Calculated properties

When an O atom (bonded to 2 In and 1 Ga; 2.96 Å from the defect) at an O vacancy (charge +2; the missing O was bonded to 3 Ga; nearest metals Ga at 2.1 Å, Ga at 2.5 Å, Ga at 2.8 Å, Ga at 3.1 Å and Ga at 3.2 Å) in amorphous oxide of In and Ga in the atomic ratio 1:5 is calculated with LAK on r²SCAN geometries (remark: such values missed their lab check; a learned potential made the glass; the sign means little, as η is near 1), the quadrupole coupling C_Q of ¹⁷O is -4.32 MHz. When an O atom (bonded to 3 In and 1 Ga at 1.97 to 2.32 Å) in amorphous oxide of In and Ga in the atomic ratio 2:1 (quenched structure 5, no defects) is calculated with HSE06 on r²SCAN geometries (remark: such values missed their lab check; a learned potential made the glass), the quadrupole coupling C_Q of ¹⁷O is 1.76 MHz. When an O atom (bonded to 4 In; 3.87 Å from the defect) at interstitial H (charge +1; as a hydroxyl; nearest metals Zn at 2.4 Å, In at 2.6 Å, In at 2.7 Å, In at 3.0 Å and In at 3.1 Å) in amorphous oxide of In and Zn in the atomic ratio 5:1 is calculated with LAK on r²SCAN geometries (remark: such values missed their lab check; a learned potential made the glass), the quadrupole coupling C_Q of ¹⁷O is 2.68 MHz. We ran r2SCAN on an O atom (bonded to 2 Ga and 1 Zn; 3.91 Å from the defect) at interstitial H (charge +1; as a hydroxyl; nearest metals Zn at 2.3 Å, Ga at 2.4 Å, Zn at 2.8 Å, Ga at 3.0 Å and Ga at 3.1 Å) in amorphous Ga-Zn oxide (Ga:Zn = 2:1) (remark: such values missed their lab check; a learned potential made the glass) and found that its quadrupole coupling C_Q of ¹⁷O is 5.23 MHz and its field-gradient asymmetry η is 0.08. When an O atom (bonded to 3 Ga; 3.83 Å from the defect) at an O vacancy holding one H (charge -1; as H on metal; the missing O was bonded to 1 In and 2 Ga; nearest metals Ga at 2.0 Å, Ga at 2.2 Å, In at 2.3 Å, In at 2.8 Å and In at 3.5 Å) in amorphous oxide of In and Ga in the atomic ratio 1:1 is calculated with r2SCAN (remark: such values missed their lab check; a learned potential made the glass; metals trap two of the electrons, and in HSE06 such forms are almost never as stable as charge +1; includes a lasting rearrangement of the glass), the quadrupole coupling C_Q of ¹⁷O is 4.08 MHz and the field-gradient asymmetry η is 0.87. We ran r2SCAN on an O atom (bonded to 4 Ga at 1.90 to 2.25 Å) in amorphous oxide of Ga and Zn in the atomic ratio 5:1 (quenched structure 5, no defects) (remark: such values missed their lab check; a learned potential made the glass; the sign means little, as η is near 1) and found that its quadrupole coupling C_Q of ¹⁷O is -3.28 MHz and its field-gradient asymmetry η is 0.99.